Q: What does r2SCAN+rVV10 give for Li₂Sn₂S₃ in P-1?
A: The mean atomic volume is 23.6 Å3/atom.

Task: estimate the HSE06+D3 result for Bi2OS2 in P4/nmm.
Answer: mean atomic volume 20.8 Å3/atom